r2SCAN+U+rVV10 gives rhombohedral Cs3Rb3VBr8 (space group R-3m, rhombohedral) a m_h (∥ ab) of 19 m_e and a hole mass parallel to the c-axis of 16 m_e.

r2SCAN+rVV10 predicts that K3GeSe3 (space group C2/m) has an effective mass m_n* for electrons 3° away from the c axis of 0.49 m_e, an electron effective mass m_e* along the b direction of 0.74 m_e and an electron effective mass at 3° from the normal to the bc plane of 0.92 m_e.

DFT-r2SCAN predicts that hexagonal YCuP (space group P-6m2, hexagonal) has a Bader volume averaged over Y sites of 15.1 Å^3, a Bader volume averaged over Cu sites of 15.8 Å^3 and a Bader volume averaged over P sites of 21.8 Å^3.

DFT-r2SCAN predicts that tetragonal La2CoIr4P3 (space group P-4m2, tetragonal) has a modulus of the Co atomic spin moment with SO coupling of 2.04 Bohr magnetons and a net μ_spin (SOC) of 2.46 μB per formula unit.

DFT-r2SCAN gives monoclinic La2RhAuZn (space group P21/m, monoclinic) a La 5d PDOS at E_F (states/eV/La atom) of 0.81, a La 4f PDOS at E_F (states/eV/La atom) of 0.090, a Rh 4d PDOS at E_F (states/eV/Rh atom) of 0.23, an Au 5d PDOS at E_F (states/eV/Au atom) of 0.047 and a Zn 3d PDOS at E_F (states/eV/Zn atom) of 0.006.

r2SCAN+rVV10 predicts that monoclinic Cs3ScSb2Te6 (space group C2/m, monoclinic) has an average Cs Bader charge of 0.74 e, an average Sc Bader charge of 1.71 e, an average Sb Bader charge of 0.74 e and an average Te Bader charge of -0.90 e.

DFT-r2SCAN gives Ca3Ga4Ge4 (space group C2/m) a modulus of rigidity (G) of 26.1 GPa, a modulus of elasticity in tension of 67.7 GPa, a Poisson's ratio ν of 0.30, a density ρ of 4.76 g/cc, a bulk modulus of 54.7 GPa and a Ranganathan–Ostoja-Starzewski anisotropy index of 0.79.

r2SCAN + spin-orbit coupling predicts that monoclinic K3NbBr2Cl6 (space group C2/m, monoclinic) has a SOC-induced valence-band spin splitting of 0.00 meV, a k-linear spin-splitting coefficient of the valence band of 0.00 eV Å, a spin-orbit-induced spin splitting in the conduction band of 0.00 meV and a CB spin-splitting coefficient α of 0.00 eV Å.

r2SCAN+rVV10 predicts that monoclinic C12H8CuN2O4 (space group Cc, monoclinic) has a number of electrons in occupied 2p states per C atom of 2.6, a carbon 2p band centre (filled states only, valence band top at zero) of -5.49 eV, a number of electrons in occupied 2p states per O atom of 4.7 and an oxygen 2p band centre (filled states only, valence band top at zero) of -3.52 eV.

DFT-r2SCAN gives orthorhombic CaRu2GaC (space group Cmcm, orthorhombic) a stiffness matrix element C11 of 182 GPa, a stiffness matrix element C12 of 101 GPa, a stiffness matrix element C13 of 124 GPa, a stiffness matrix element C22 of 247 GPa, a stiffness matrix element C23 of 117 GPa and a stiffness matrix element C33 of 209 GPa.

DFT-r2SCAN gives Ca2AgGe (space group P4/mmm) an optical reflectivity R at 450 nm of 48 %, an optical reflectivity R at 550 nm of 55 %, an optical reflectivity R at 633 nm of 59 % and an optical reflectivity R at 650 nm of 60 %.

DFT-r2SCAN gives tetragonal Ca5Rh2Bi (space group I4/mcm, tetragonal) a number of electrons in occupied 4d states per Rh atom of 9.0, a normalized first moment of the occupied Rh 4d projected density of states about E_F of -1.78 eV, a number of electrons in occupied 6s states per Bi atom of 1.9, a normalized first moment of the occupied Bi 6s projected density of states about E_F of -10.99 eV, a number of electrons in occupied 6p states per Bi atom of 4.8 and a normalized first moment of the occupied Bi 6p projected density of states about E_F of -2.45 eV.